Calculations on Tl₂PbHfS₄ [C2/c, #15] with r2SCAN+rVV10 yield a shear elastic modulus of 26 GPa and an E of 65 GPa.